Simulation summary

ScAl3 (scandium trialuminide) [R-3m]
functional: MS-B86bl
DOS near E_F (about ±0.4 eV): 0.336 states/eV per atom

ordered Lu2Hf0.5Zr0.5N3 [C2/m]
functional: optB88-vdW
DOS near E_F (about ±0.4 eV): 0.178 states/eV per atom